When a substitutional Se impurity at the Sb site (Se_Sb) (next to 2 B) in In2BSb3 (I-4m2, No. 119) (substitution level 1/15) is calculated with DFT-r2SCAN (remark: doubtful: a missing or small moment may come from starting with too little spin, or none), the density of states within about 0.4 eV of the Fermi level is 0.143 states/eV per atom.
When Ta2VFe3 (P6_3/mmc, No. 194) is calculated with DFT-PBEsol, the density of states within about 0.4 eV of the Fermi level is 1.315 states/eV per atom, the spin polarisation near the Fermi level is -11.21 % and the largest spin moment on one atom is 0.833 μB.